DFT results

* Co2 Nb1 [P63/mmc, no. 194]: mTASK magnetic moment per atom 1.36 μB per atom
* C2 Hf1 Ta1 V1 [R3m, no. 160], neutral tantalum on the hafnium site, 35-atom supercell: HSE12 near-Fermi-level density of states (DOS, window half-width ≈ 0.4 eV) 0.174 states/eV per atom
* LiZrRhSn [F-43m]: N12 calculated VBM–CBM gap 1.22 eV
* Pd1 Te4 Y5, thin (110)-oriented layer, thickness: approx. 13 Å, indexing: ordered cell, substitution: S for outermost Te: DFT-HSE06 near-Fermi-level density of states (DOS, window half-width ≈ 0.2 eV) 0.604 states/eV per atom
* Ag7Al [Fm-3m]: DFT-r2SCAN (remark: doubtful) near-Fermi-level density of states (DOS, window half-width ≈ 0.4 eV) 0.231 states/eV per atom
* Cu1 Hf4 Zr1(110) [P4/mmm, no. 123], 8.8 Å slab: DFT-r2SCAN vacuum work function 3.91 eV
* Ag2 Hg1 O4 [I41/a, no. 88]: DFT-HSE06 calculated largest eigenvalue gap in the neighborhood of the Fermi level 2.022 eV, calculated ε(lowest unoccupied) − ε(highest occupied) 2.022 eV
* Ir1 Rh1 Ti4 [P4/mmm, no. 123]: DFT-r2SCAN mean atomic volume 15.2 Å^3/atom
* Ti3Ni5 [P4/mmm], (110) surface, 10.8 Å film: DFT-HSE06 calculated VBM–CBM gap 0.00 eV
* Ga2 La2 Ni1 Pd3 [P3m1, no. 156]: HISS near-Fermi-level density of states (DOS, window half-width ≈ 0.4 eV) 0.451 states/eV per atom
* ordered Cd0.2Hg0.6Zn0.2Te(11-20) [R3m, no. 160], 9.1 Å slab: DFT-r2SCAN specific surface energy 0.17 J/m^2
* ordered Ge0.5625Si0.4375 [Cm, no. 8], neutral silicon vacancy (site 1 of 7), 48-atom supercell: DFT-r2SCAN calculated largest eigenvalue gap in the neighborhood of the Fermi level 0.324 eV, calculated ε(lowest unoccupied) − ε(highest occupied) 0.000 eV
* Y2ZrAs3 [I4/mmm], (110) surface, 11.2 Å film: DFT-PBEsol vacuum work function 3.67 eV
* NiB [Cmcm], O substituting for B, 12.5% O: HISS near-Fermi-level density of states (DOS, window half-width ≈ 0.4 eV) 0.186 states/eV per atom
* Mo2 Nb1 S10 Ti2 [Cm, no. 8]: vdW-DF-cx near-Fermi-level density of states (DOS, window half-width ≈ 0.4 eV) 0.538 states/eV per atom
* Ge2 Ru3 Ta1(110) [P4/mmm, no. 123], 8.5 Å slab: DFT (LDA) vacuum work function 4.82 eV
* ScRuNiZn [F-43m], Nb substituting for Sc, 1 in 8: DFT-HSE06 ΔE_sub -0.19 eV
* N2 O1 Ti6 [P-31m, no. 162], neutral interstitial titanium, 27-atom supercell, elemental reference states: PET-OMAD-S (machine-learned potential) defect formation energy 4.75 eV
* Ba1 Ga2 Si2 Sr2(100) [Immm, no. 71], 10.4 Å slab: HSE12s vacuum work function 3.16 eV
* CoCu2 [Fm-3m]: MACE-MPA-0 (machine-learned potential) heat of formation 0.68 eV/atom
* β′-Mg9Si5, lead on the silicon site (site 3 of 3), 1 out of 10: SevenNet-l3i5 (machine-learned potential) ΔE_sub 0.17 eV
* Ni5 Ta1 [F-43m, no. 216], neutral nickel on the tantalum site, 24-atom supercell: DFT-PBEsol near-Fermi-level density of states (DOS, window half-width ≈ 0.4 eV) 1.263 states/eV per atom, DOS spin polarization near E_F -2.66 %
* Co1 Fe7 [Fmmm, no. 69], platinum on the cobalt site, 1 out of 4: PBEsol+DMFT maximum dynamically screened moment of a d shell in the paramagnetic state 0.831 μB, largest instantaneous d-shell moment m_inst 2.002 μB
* Sc4BiTe2Se [I4/mmm]: SCAN (remark: doubtful: it includes the strain energy of another functional's geometry) excess enthalpy over a mechanical mixture of I4/mmm Sc4BiTe3 and I4/mmm Sc4BiSe3 19.71 meV per atom
* B1 Pt1(100) [I4/mmm, no. 139], 7.6 Å slab: DFT-HSE06 vacuum work function 5.06 eV
* Al1 Cs1 H2(100) [Cmcm, no. 63], 11.9 Å slab: r2SCAN+SOC ionisation energy 2.08 eV
* In3Al4As7 [Cm], neutral As vacancy (site 5 of 7), 42-atom cell: DFT-r2SCAN mean radial shift ⟨Δr⟩ of the defect's first neighbours (negative if inward) -0.313 Å, max. displacement of host atoms 0.437 Å
* Co2 Fe7 [P-3m1, no. 164]: DFT-r2SCAN second-order elastic constant C13 110.7 GPa, second-order elastic constant C33 381.0 GPa, second-order elastic constant C44 92.46 GPa, max. atomic spin moment m_s 2.880 μB, Poisson's ratio ν_H in the Hill approximation 0.283, polycrystalline longitudinal sound velocity 6.340 km/s
* ordered Ta0.8125Nb0.1875 [Amm2, no. 38], neutral tantalum vacancy (site 2 of 7), Nb-rich case, periodic cell with 32 atoms: DFT-PBEsol defect formation energy 2.98 eV
* Pd8 Sb1 Te2 [C2/m, no. 12]: optPBE-vdW near-Fermi-level density of states (DOS, window half-width ≈ 0.4 eV) 0.472 states/eV per atom
* CaCu2Al2 [I4/mmm], (100) surface, 6.2 Å film: DFT (LDA) (remark: doubtful: it includes the strain energy of another functional's geometry) specific surface energy 1.43 J/m^2
* P1 Ru2 Si1 Sr1 [I4mm, no. 107], neutral strontium vacancy, 25-atom supercell, elemental reference states: DFT-HSE06 (remark: doubtful: it includes the strain energy of another functional's geometry) defect formation energy 4.00 eV